optB88-vdW//rev-vdW-DF2 gives oxygen-assisted abstraction NH2* + O* → NH* + OH* on Ni-terminated δ-Ni2Si(100) (axes b < a < c) (remark: not checked against measurements) a reaction energy at infinite separation of the adsorbed species of 0.50 eV.
ωB97M-V//r2SCAN+rVV10 predicts that the reaction [C4H12NSi]* + Ru(tmm)(CO)3 → [C4H12NSi]Ru(tmm)(CO)2* + CO (Ru(tmm)(CO)3 = tricarbonyl(trimethylenemethane)ruthenium) at a full inhibitor layer of bis(dimethylamino)dimethylsilane (bound by SiMe2(NMe2)2 + H* → SiC4H12N* + C2H7N; 0.7 per nm²) on methylated a-SiO2 representing SiOCH, with surface densities of 2.8 nm⁻² for Si-CH3 and 1.4 nm⁻² for OH (simulation cell cross-section 1.45 nm²) (remark: not checked against measurements; one patch of a glass that a learned potential made; the slab may have a lower form) has a ΔEr for forming the adsorbed products from the non-interacting reactants of 0.25 eV and a ΔE_rxn (separated reactants → separated products) of 0.44 eV.
r2SCAN+rVV10//rev-vdW-DF2 predicts that *CH3C(C)C(C)CH2 + *O → *CH2C(C)C(C)CH2 + *OH on Ru(10-15) (remark: not checked against measurements) has a reaction energy at infinite separation of the adsorbed species of 0.20 eV.
optB88-vdW//rev-vdW-DF2 predicts that C2H6_ads → C2H5_ads + H_ads on silicon-terminated NiSi2(111) (remark: not checked against measurements) has a reaction energy at infinite separation of the adsorbed species of -0.43 eV.
RPBE//r2SCAN+rVV10 predicts that the reaction SiH2* → SiH* + H* (further dissociation; following SiH4 → SiH3* + H* and then SiH3* → SiH2* + H*; the grafted Si is bonded to four Mo of the surface) on clean Mo(110) (periodic surface cell, 1.12 nm²) (remark: not checked against measurements) has a ΔrE of -0.13 eV and a reaction energy to the product at the most stable site found of -0.36 eV.
rev-vdW-DF2//r2SCAN+rVV10 gives the reaction Ru(tmm)(CO)3 → C7H5O3Ru* + H* (by C-H scission; Ru(tmm)(CO)3 = tricarbonyl(trimethylenemethane)ruthenium) on model native oxide of W: a-WO3, 4.1 OH nm⁻² (simulation cell cross-section 1.46 nm²) (remark: not checked against measurements; one patch of a glass that a learned potential made) a ΔEr for forming the adsorbed products from the non-interacting reactants of 0.88 eV.
optB88-vdW//r2SCAN+rVV10 predicts that the reaction OH* + BuSH → SBu* + H2O (BuSH = butanethiol) on hydroxylated rutile SnO2(110), with 4.7 terminal OH and 4.7 bridging OH per nm² (simulation cell cross-section 1.29 nm²) (remark: not checked against measurements; sensitive to the slab's thickness) has a ΔEr for forming the adsorbed products from the non-interacting reactants of -0.82 eV, a ΔE_rxn (separated reactants → separated products) of -0.26 eV and a desorption energy E_des of the gas-phase product of 0.56 eV.
r2SCAN on r2SCAN+rVV10 geometries gives the reaction Si-C + H2O → Si-OH + H-C of one molecule with one Si-C bond in amorphous SiCN:H with a hydrogen content of 21 at.% (simulation cell Si46N32C26H28) (one site picked for a low-lying product, d(Si–C) = 1.91 Å, attacked Si bound to 2 N + 2 C, leaving C to 1 H + 3 Si, ∠Si–C–X = 84°, 114°, 122°) (remark: the same calculation in r2SCAN+rVV10 missed its lab check on reaction energies; the glass is a bond-switching model; this glass's gap and easiest reactions may be those of defects) a ΔrE relative to the infinitely separated molecule and glass, negative if exoergic of -1.61 eV.
rev-vdW-DF2 predicts that Cl transfer from TiCpCl3* to AlCl3* to form TiCpCl2* and AlCl4* on Al-terminated Al3Ti(110) (remark: this method puts whole depositions too far uphill) has a reaction energy at infinite separation of the adsorbed species of -0.55 eV.
r2SCAN+rVV10 predicts that the reaction Hf(OtBu)4 → C16H35HfO4* + H* (by C-H scission; Hf(OtBu)4 = tetrakis(tert-butoxo)hafnium) at a full inhibitor layer of pyridine (bound by pyridine → C5H4N* + ½ H2; 4.7 per nm²) on clean Cu(111) (simulation cell cross-section 1.48 nm²) (remark: not checked against measurements; the inhibitors move aside, over an unknown barrier) has a ΔEr for forming the adsorbed products from the non-interacting reactants of 2.04 eV.
rev-vdW-DF2//r2SCAN+rVV10 gives the reaction [C4H9S]* + MoO2Cl2 → Cl* + [C4H9S]MoO2Cl at a full inhibitor layer of butanethiol (bound by BuSH + OH* → C4H9S* + H2O; 3.0 per nm²), less one molecule per cell, on hydroxylated m-ZrO2(-111) slab carrying 4.5 bridging OH per nm² (simulation cell cross-section 1.33 nm²) (remark: not checked against measurements) a ΔE_rxn (separated reactants → separated products) of 0.09 eV.
optB88-vdW//rev-vdW-DF2 gives CCO(a) → C2(a) + O(a) on the Rh(111) facet (remark: not checked against measurements) a reaction energy at infinite separation of the adsorbed species of 1.03 eV.
optB88-vdW//rev-vdW-DF2 predicts that the surface reaction cyclo[CH(SiH3)CHCHCHCH](ads) → Cp(ads) + SiH3(ads) on tetragonal MoSi2(112) with Si termination (remark: not checked against measurements; the surface itself rearranges) has a reaction energy at infinite separation of the adsorbed species of -0.13 eV.
r2SCAN+rVV10 predicts that the reaction aniline → NHPh* + H* (by N-H scission) on (-111) facet of monoclinic HfO2 bearing 2.3 terminal and 2.3 bridging hydroxyl (OH) groups per square nanometer (simulation cell cross-section 1.31 nm²) (remark: not checked against measurements; the reference surface relaxed to a lower form; the surface rearranged as it relaxed) has an energy of the adsorbed products relative to the separated reactants, with surface annealing of -0.99 eV.
r2SCAN+rVV10 gives the reaction [C4H10N]* + MoCl5 → Cl* + [C4H10N]MoCl4* at a full inhibitor layer of butylamine (bound by BuNH2 → C4H10N* + ½ H2; 6.1 per nm²), less one molecule per cell, on bare W(110) (1.48 nm² cell) (remark: not checked against measurements) a ΔEr for forming the adsorbed products from the non-interacting reactants of -3.29 eV and a ΔE_rxn (separated reactants → separated products) of 0.05 eV.
HSE06-D3(BJ)//r2SCAN+rVV10 gives the reaction PH3(g) → PH2* + H* (dissociative adsorption; PH2 goes to the Si atom and H to the C atom) at the two atoms of one dimer (bare Si and bare C) on clean silicon (001) surface with a 2×1 reconstruction (periodic surface cell, 2.36 nm²) (remark: not checked against measurements) a reaction energy with the separated reactants as the zero of energy, to the product of -2.63 eV.